First-principles data

With r²SCAN+rVV10, we obtain for a surface Pt atom (bonded to H and 9 Pt, and to Ge of the adsorbate; 0.1 Å above the adsorbate-free surface's top heavy atom; one of 3 alike) beside reacted GeH4 (split into GeH (on Pt) and 3 × H (on Pt)) on adsorbate-free Pt(111) (coverage = 0.94/nm2) (remark: other products may be lower) a bond distance R(Pt–H) of 1.83 Å, a shortest Pt–Pt bond of 2.79 Å, a maximum Pt–Pt bond length of 2.87 Å and a Pt(surface)-Ge(adsorbate) bond distance of 2.37 Å.